Computed values

According to r2SCAN meta-GGA, an extra iridium atom in a bond-switched, ordinary-density glassy SiO2 model (E_F = E_g/2 above the VBM) (remark: not checked against measurements; the glass is a bond-switching model) has an energetically favored charge state of 0.00 e. At the r2SCAN + one-dimensional multiphonon theory with HSE06 coupling level, the Ge–S complex (GeSi–SC) in 4H-SiC [P63mc, no. 186] (on the hexagonal C and hexagonal Si sites, net moment 0 μB at charge +2 and 1 μB at charge +1) (remark: the pair isn't bound at some charges; from an extrapolated curve; near or past the s-wave limit, so it only shows fast capture; such values missed their lab check badly, and real capture can be far faster) shows a direct NMP electron capture cross section, 300 K, charge state +2 of 3.3e-13 cm². According to r2SCAN on HSE06 geometries, Lu on the Hf site (LuHf) in ferroelectric orthorhombic HfO2 (charge +1, spin 1, about C1 symmetry, nucleus: O with 3 Hf at 2.13 to 2.27 Å and 1 O at 2.35 Å, 4.41 Å from the atom with the most spin) (remark: a lower, rearranged state exists; the electron may be partly the host's own; in a test radical the isotropic part was over 25% off the all-electron value) has an isotropic ¹⁷O hyperfine constant A_iso of -36.4 MHz and an electron–nuclear dipolar coupling constant T for ¹⁷O (A∥ = A_iso + 2T) of -37.6 MHz. At the LAK with a full core hole on r2SCAN geometries level, an O atom (neighbours In at 2.14 Å (which has 6 O), In at 2.16 Å (6 O), In at 2.16 Å (6 O), In at 2.20 Å (6 O)) in amorphous In2O3 (pristine, quenched model 5, 1 eV broadening, energies calibrated against the measured ZnO peak) (remark: not checked against measurements; a learned potential made the glass) shows an O K-edge XAS peak cross-section (1st of 2 peaks) of 1.38 Mb and an O K-edge absorption cross section at the 2nd of 2 peaks of 0.87 Mb. According to ωB97X-D3(BJ), the oxidative addition reaction Rh(CH2CHCH2)(CO)2 + CH3CH2I → Rh(CH2CHCH2)(C2H5)I(CO)2 in the gas phase (remark: the path may end in a higher isomer of the product) has a zero-point energy difference (products minus reactants) of 8.2 kJ/mol. At the optB86b-vdW on r2SCAN geometries level, Fe diffusing by the vacancy mechanism in Si3 Ti5 [P63/mcm, no. 193] (Ti sublattice, paired with V_Ti, rich limits at the elemental references or the onset of spontaneous vacancy formation, other compounds not considered) (remark: the same calculation in r2SCAN missed its lab check; a lower path may be missing; diffusion in real samples may be far faster) shows an activation energy of diffusion with equilibrium vacancies, Ti-rich of 5.41 eV and an activation energy of diffusion with equilibrium vacancies, Si-rich of 4.17 eV. According to ωB97X-D3(BJ), the gas-phase oxidative addition Ru(dmbd)(CO)2 + PH3 → RuH(dmbd)(PH2)(CO)2 (dmbd: 2,3-dimethylbutadiene) (remark: a species has a lower, rearranged form) has a molar reaction entropy Δ_rS at T = 298 K and p = 1 bar of -162.7 J/(mol K) and a zero-point energy difference (products minus reactants) of 9.4 kJ/mol. According to r2SCAN+rVV10, one Cs atom on an unsupported 1H-MoS2 monolayer in which a single Mo is replaced with Re (remark: not checked against measurements; assumes that the spin changes freely) has a through-sheet diffusion barrier from where the atom lands of 13.47 eV and an out-of-plane migration barrier through the layer, starting at the deepest site of 13.53 eV. According to TASK on r2SCAN+rVV10 geometries, hexagonal MoTe2 (2H, P63/mmc) with 6.25% Sb occupancy of the Te site (1.6×10²¹ Sb atoms/cm³) (layered bulk crystal, periodic neutral dopants, pristine r2SCAN+rVV10 cell, no SOC) (remark: the same calculation in HSE06 missed its lab check; the band is ill-defined at some k-points; the mass is rough, as the band is strongly mixed) has a free-hole optical mass m_opt of 1.49 m_e and an unscreened plasma energy ħω_p of 1.23 eV. At the r2SCAN on HSE06 geometries level, the Al–N complex (AlHf–NO) in Hf1 O4 Zr1 [Pc, no. 7] (polar orthorhombic phase, Hf and Zr in alternate (001) planes, charge +1, spin 1/2, on the O site with 2 Hf and 1 Zr at a mean 2.11 Å, about C1 symmetry, nucleus: Hf with 7 O at 2.08 to 2.29 Å, 3.13 Å from the atom with the most spin) (remark: the isotropic part lacks core polarization) shows a ¹⁷⁷Hf Fermi contact hyperfine interaction of 25.0 MHz and a ¹⁷⁷Hf anisotropic hyperfine parameter b (A∥ = a + 2b) of 2.08 MHz. According to RPBE//rev-vdW-DF2, Ir(CH2CHCH2)(CO)3 on the (111) surface of iridium precovered with 3.1 CH2CHCH2 species per nm² (simulation cell of 1.61 nm² in the surface plane) (remark: the same calculation in rev-vdW-DF2 missed its lab check on clean surfaces; a bond is so stretched that an adsorbate may be little more than its pieces; a ligand is bound by another atom than usual; an adsorbed state may be short-lived; it may split as it lands) has an adsorption energy relative to that on the clean surface (positive = destabilized) of 2.12 eV. According to r2SCAN ΔSCF on r2SCAN+rVV10 geometries, a surface O atom (bonded to Si, and to P of the adsorbate; 0.6 Å below the adsorbate-free surface's top heavy atom; one of 2 alike) beside the adsorbed product of the step O-H* + O-POCl2* → (O)2POCl* + HCl (earlier: POCl3 binds at O-H and loses Cl as HCl) on amorphous SiO2 with 4.1 OH per nm² (coverage 0.69 per nm²) (remark: its lab check passed, but had no case like this; one small patch, and a learned potential made the glass; the surface is metastable, as it has a lower form; the product may have lower forms) has an E_B(O 1s) (adsorbate-free surface E_vac = 0, calibrated to one experimental line) of 539.33 eV, a ΔBE(O 1s) vs. the substrate peak of 1.13 eV, an initial-state part of BE(O 1s) − BE(substrate O 1s) of 1.02 eV and an O 1s core-level shift from the substrate line (final-state part only) of 0.11 eV. At the ωB97X-D3(BJ) level, the gas-phase protolysis Sc(OH)Br2 + H2O → Sc(OH)2Br + HBr shows a molar reaction entropy Δ_rS at T = 298 K and p = 1 bar of 2.9 J/(mol K) and a zero-point energy difference (products minus reactants) of -9.4 kJ/mol. According to r2SCAN with semicore states, an O atom (bonded to 1 In and 2 Ga at 1.82 to 2.13 Å) in a-InGaO (In:Ga = 1:5) (quenched sample no. 5, free of defects) (remark: such values missed their lab check; a learned potential made the glass) has an electric quadrupole coupling constant C_Q of the O-17 nucleus of 6.46 MHz. At the LDA on r2SCAN+rVV10 geometries level, a shorted Hf0.5Zr0.5O2-based FeCAP (Pca21 phase, (001) orientation) with CoSi2(001) electrodes terminated by silicon (8 cation planes thick, ordered alloy, fluorite-type CoSi2 strained to fit the film, abrupt single-domain model, polarization counted from cubic fluorite, with 1/2 O removed and 1/2 F added for each outermost cation at its top interface, polarized away from the top interface) (remark: the same calculation in HSE06 missed its lab check; the electrode is strained by up to 5.1%) shows an electron barrier Φ_e at the interface with negative bound polarization charge of 0.90 eV, an n-type Schottky barrier with polarisation pointing towards the interface of 1.22 eV, a p-type Schottky barrier with polarisation pointing away from the interface of 3.08 eV and a Φ_p (P pointing toward the interface) of 2.76 eV. At the DFT-LDA level, bilayer CaI2 in antiparallel alignment as it slides from the AbC AcB to the AbC BaC configuration (atomic planes listed from the bottom, A/B/C for anions and a/b/c for cations) (remark: not checked against measurements) shows an in-plane lattice parameter a constrained to the monolayer value of 4.349 angstrom, a shift in the vacuum electrostatic potential step, Δ(V_above − V_below) of 6.2 mV, a switchable 2D polarisation (half the magnitude of the change in vertical dipole per unit area) of 0.027 pC/m, an energy barrier for interlayer sliding of 16.52 meV per unit cell, an areal sliding energy barrier of 1.009 meV/Å^2 and a maximum interfacial shear stress between the sliding layers of 209 MPa.